Compound & Symmetry & Method & ε$_{1}$ at 633 nm & Imaginary part of the dielectric function at 633 nm \\
\hline
Sc$_{4}$ZnS$_{2}$ & Cmcm & r2SCAN & -0.99 & 14 \\
NbSn$_{3}$ & Imm2 & r2SCAN & 14 & 30 \\
YSc2Ga4 & I4/mmm & r2SCAN & 2.1 & 13 \\
Fe2Pd3Ag & P4/mmm & r2SCAN & -7.1 & 22 \\
Ta$_{2}$NbW & Fm$\bar{3}$m & r2SCAN & -2.0 & 14 \\
LaAu$_{4}$In$_{5}$ & C2/m & r2SCAN & -11 & 20 \\
InGa$_{8}$Al$_{2}$ & C2/m & r2SCAN & -31 & 37 \\
La$_{6}$Au$_{5}$Zn & Immm & r2SCAN & -5.9 & 18 \\